{"compound": "ordered SnSe1.5Te0.5", "system": "atomically thin sheet, constrained to the Pt2Se3Te lattice", "method": "LDA", "DOS within ~0.2 eV of EF [states/eV per atom]": 0.241}
{"compound": "ZrSi3C2Ge2", "space_group": "P3m1", "method": "LDA", "DOS within ~0.2 eV of EF [states/eV per atom]": 0.329}
{"compound": "GaTaCGe", "space_group": "P3m1", "system": "under an applied pressure of 1.5 GPa", "method": "PBEsol", "DOS within ~0.2 eV of EF [states/eV per atom]": 0.381}
{"compound": "ordered Pd2Ge0.5Si0.5", "space_group": "P-6m2", "method": "r2SCAN", "DOS within ~0.2 eV of EF [states/eV per atom]": 0.436}
{"compound": "Ga2AlSb3", "space_group": "C2/m", "system": "+1% biaxial strain in the (001) plane", "method": "PBEsol", "DOS within ~0.2 eV of EF [states/eV per atom]": 0.350, "energy relative to the unstrained structure [meV atom⁻¹]": 1.855, "mean in-plane stress (negative in compression) [GPa]": 1.328}
{"compound": "eta-AuSn4", "space_group": "Ccce", "method": "WC", "DOS within ~0.2 eV of EF [states/eV per atom]": 0.454}
{"compound": "LiAlSi", "space_group": "P4/nmm", "method": "PBEsol", "DOS within ~0.2 eV of EF [states/eV per atom]": 0.179, "Voigt–Reuss–Hill shear modulus [GPa]": 22.37, "polycrystalline Young's modulus (Hill) [GPa]": 57.79, "stiffness matrix element C11 [GPa]": 83.21, "stiffness matrix element C12 [GPa]": 44.64, "stiffness matrix element C13 [GPa]": 20.30}
{"compound": "Ti2HgC2", "space_group": "P4mm", "system": "+1.5% uniaxial strain along [110], other dimensions held", "method": "PBE", "DOS within ~0.2 eV of EF [states/eV per atom]": 0.305, "energy relative to the unstrained structure [meV atom⁻¹]": 2.803, "σ (uniaxial, tension positive) [GPa]": 3.492}
{"compound": "TiTaW6", "space_group": "Pmmm", "system": "biaxial ε∥ = -0.8%, (001) plane", "method": "PBEsol", "DOS within ~0.2 eV of EF [states/eV per atom]": 0.483, "energy relative to the unstrained structure [meV atom⁻¹]": 3.146, "mean in-plane stress (negative in compression) [GPa]": -3.738}
{"compound": "ZnSiAs2", "space_group": "R3m", "method": "PBE", "DOS within ~0.2 eV of EF [states/eV per atom]": 0.156, "average Fermi velocity [10⁵ m/s]": 4.003}
{"compound": "MnPtAgGe", "space_group": "F-43m", "method": "LDA", "DOS within ~0.2 eV of EF [states/eV per atom]": 0.390, "average Fermi velocity [10⁵ m/s]": 5.241, "spin polarisation in the vicinity of the Fermi level [%]": -1.20, "largest on-site spin moment [μ_B]": 3.620}
{"compound": "TiTaCoAl3", "space_group": "Amm2", "system": "biaxial ε∥ = +1.5%, (010) plane", "method": "PBEsol", "DOS within ~0.2 eV of EF [states/eV per atom]": 0.468, "energy relative to the unstrained structure [meV atom⁻¹]": 3.834, "mean in-plane stress (negative in compression) [GPa]": 2.893}
{"compound": "PtPd3Ni2Si3", "space_group": "Amm2", "system": "+2% uniaxial strain along [001]", "method": "WC", "DOS within ~0.2 eV of EF [states/eV per atom]": 0.208}
{"compound": "NbP", "space_group": "P-6m2", "method": "LDA", "DOS within ~0.2 eV of EF [states/eV per atom]": 0.264}
{"compound": "NbSSe", "space_group": "P-3m1", "method": "optB88-vdW", "DOS within ~0.2 eV of EF [states/eV per atom]": 0.944}
{"compound": "hexagonal Ni2In", "space_group": "P63/mmc", "system": "under an applied pressure of 2 GPa", "method": "LDA", "remark": "doubtful: the average over energy may be far from the value at the Fermi level itself, and can even change the other way", "DOS within ~0.2 eV of EF [states/eV per atom]": 0.653}
{"compound": "Co3NiSi4", "space_group": "R3", "method": "PBE", "DOS within ~0.2 eV of EF [states/eV per atom]": 0.390}
{"compound": "Mg2TlAl", "space_group": "F-43m", "method": "r2SCAN", "DOS within ~0.2 eV of EF [states/eV per atom]": 0.409}
{"compound": "Pd3Cu3Sb2", "space_group": "R-3m", "system": "under an applied pressure of 4 GPa", "method": "PBE", "DOS within ~0.2 eV of EF [states/eV per atom]": 0.375}
{"compound": "LiAg3Pd2H4", "space_group": "Amm2", "method": "r2SCAN", "DOS within ~0.2 eV of EF [states/eV per atom]": 0.111}
{"compound": "Ti2OTeCl2", "space_group": "Pmm2", "method": "r2SCAN+rVV10", "DOS within ~0.2 eV of EF [states/eV per atom]": 0.550}
{"compound": "AuInSn", "space_group": "P3m1", "method": "PBE", "DOS within ~0.2 eV of EF [states/eV per atom]": 0.431, "average Fermi velocity [10⁵ m/s]": 10.80}
{"compound": "MnP-type NiGe", "system": "+3% biaxial strain in (001), no Poisson relaxation", "method": "PBE", "DOS within ~0.2 eV of EF [states/eV per atom]": 0.309}
{"compound": "Au4PbSiP2Bi2", "space_group": "Amm2", "system": "constrained to the Au4PbSiP2Sb2 lattice", "method": "LDA", "DOS within ~0.2 eV of EF [states/eV per atom]": 0.357}